* slawsonite (strontium aluminosilicate): DFT-r2SCAN formation enthalpy -3.27 eV/atom
* Y<sub>3</sub>Pt<sub>2</sub>AgIn<sub>3</sub> [P-62m, no. 189]: DFT-r2SCAN formation enthalpy -0.94 eV/atom
* Sr3Ga4Al2 [P-6m2]: DFT-r2SCAN formation enthalpy -0.49 eV/atom
* Ac<sub>2</sub>BiI<sub>2</sub> [R-3m, no. 166]: r2SCAN+rVV10 formation enthalpy -1.50 eV/atom
* NbRh<sub>5</sub>In<sub>4</sub> [P4/mmm, no. 123]: DFT-r2SCAN formation enthalpy -0.49 eV/atom
* Ti<sub>10</sub>PdSb<sub>5</sub> [I422, no. 97]: DFT-r2SCAN formation enthalpy -0.59 eV/atom
* C<sub>12</sub>H<sub>18</sub>F<sub>4</sub>O<sub>6</sub> [P2<sub>1</sub>2<sub>1</sub>2, no. 18]: r2SCAN+rVV10 formation enthalpy -0.63 eV/atom
* CaNiUS3 [Cmcm]: DFT-r2SCAN formation enthalpy -1.70 eV/atom
* KMgBe<sub>2</sub>F<sub>8</sub> [P-1, no. 2]: DFT-r2SCAN formation enthalpy -3.20 eV/atom
* Na<sub>3</sub>Ce<sub>2</sub>ZrSe<sub>6</sub> [C2/m, no. 12]: r2SCAN+rVV10 formation enthalpy -1.78 eV/atom
* W<sub>3</sub>Al<sub>8</sub> [C2/m, no. 12]: DFT-r2SCAN formation enthalpy -0.20 eV/atom
* TlSmSnBr<sub>6</sub> [P312, no. 149]: r2SCAN+rVV10 formation enthalpy -1.41 eV/atom
* Li<sub>3</sub>Pu<sub>2</sub>Br<sub>8</sub> [P-1, no. 2]: r2SCAN+rVV10 formation enthalpy -1.79 eV/atom
* FeAuBr3Cl [P1]: r2SCAN+U+rVV10 formation enthalpy -0.48 eV/atom
* SrCuBr<sub>3</sub> [Pna2<sub>1</sub>, no. 33]: r2SCAN+rVV10 formation enthalpy -1.56 eV/atom
* Hf<sub>4</sub>V<sub>2</sub>Al<sub>3</sub>C<sub>3</sub> [C2/c, no. 15]: DFT-r2SCAN formation enthalpy -0.68 eV/atom
* SrCuP2 [Fmm2]: DFT-r2SCAN formation enthalpy -0.69 eV/atom
* Sr2AgGa3Al4 [P-4m2]: DFT-r2SCAN formation enthalpy -0.39 eV/atom
* Fe(SeO<sub>4</sub>)Cl [P4/nmm, no. 129]: r2SCAN+U formation enthalpy -1.01 eV/atom
* WMo3 [Pm-3n]: DFT-r2SCAN formation enthalpy 0.10 eV/atom
* CmSbO<sub>4</sub> [P2<sub>1</sub>/c, no. 14]: DFT-r2SCAN formation enthalpy -2.48 eV/atom
* V<sub>2</sub>Pt<sub>3</sub> [I4/mmm, no. 139]: DFT-r2SCAN formation enthalpy -0.61 eV/atom
* Au<sub>4</sub>InSn<sub>5</sub> [Immm, no. 71]: DFT-r2SCAN formation enthalpy -0.09 eV/atom
* RhZnGa [Pmmm]: DFT-r2SCAN formation enthalpy -0.51 eV/atom
* Eu(OH)Br·2H<sub>2</sub>O [P4/nmm, no. 129]: r2SCAN+rVV10 formation enthalpy -1.51 eV/atom
* La2MoO5 [P4/m]: r2SCAN+U formation enthalpy -3.16 eV/atom
* Ag<sub>2</sub>U<sub>3</sub>S<sub>8</sub> [C2/m, no. 12]: r2SCAN+rVV10 formation enthalpy -1.22 eV/atom
* Rh<sub>2</sub>CuGa [P4/mmm, no. 123]: DFT-r2SCAN formation enthalpy -0.39 eV/atom
* Ba<sub>4</sub>AgTe<sub>3</sub> [Pmmm, no. 47]: r2SCAN+rVV10 formation enthalpy -1.55 eV/atom
* Sr<sub>2</sub>Au<sub>4</sub>GeSi<sub>3</sub> [P-4m2, no. 115]: DFT-r2SCAN formation enthalpy -0.50 eV/atom
* RbNbBr<sub>3</sub>Cl<sub>3</sub> [R3m, no. 160]: r2SCAN+rVV10 formation enthalpy -1.53 eV/atom
* Na<sub>5</sub>TeO<sub>6</sub> [C2/m, no. 12]: DFT-r2SCAN formation enthalpy -1.58 eV/atom